According to PBEsol, β-SrCN2 in R-3m (at 2 GPa) has a hole eff. mass (directional harmonic avg.) of 0.831 m_e.